Calculated properties

Al3GaS4F4 (P3m1) by HSE06+D3 → electron band mass 0.36 m_0